First-principles data

PET-OMat-S (machine-learned potential) predicts that the (001) surface of Ti2As (I4/mmm) (21.1 Å film) has a surface energy of 1.33 J m-2.
r²SCAN predicts that the (11-20) face of YCu2As2 (P-3m1, No. 164) (4.0 Å film) has a surface energy of 0.86 J m-2.
PBEsol gives the (101) face of ErAu4 (I4/m, No. 87) (3.5 Å film) a surface energy of 1.23 J m-2.
vdW-DF-cx predicts that the (010) surface of Ba3Pd2Ga2 (Immm) (9.8 Å film) (remark: doubtful: it includes the strain energy of another functional's geometry) has a surface energy of 0.87 J m-2.